Simulation summary

| Crystal | System | Theory | Remark | Shortest Mo–Mo bond [Å] | Longest Mo–Mo bond length [Å] | Surface–adsorbate Mo–Hf bond length [Å] |
|---|---|---|---|---|---|---|
| adsorbate-free Mo (110) facet | surface Mo atom (bonded to 10 Mo, and to Hf of the adsorbate; 0.1 Å above the adsorbate-free surface's top heavy atom) beside intact adsorbed HfCp2Me2, coverage 0.89 per nm² | r2SCAN+rVV10 | partly dissociated, with a bond stretched by over 18%; at best metastable, as a reacted form is lower | 2.68 | 3.15 | 3.43 |